Computed values

CrCoAs (space group P4/nmm) by DFT (LDA) -> density of states within about 0.2 eV of the Fermi level 1.071 states/eV per atom, spin polarisation near the Fermi level 53.74 %, largest spin moment on one atom 1.739 μB